Computed values

With r²SCAN, we obtain for Ni₉VSi₂ [P4/mmm] a density of states at the Fermi energy of 0.39 per eV per atom.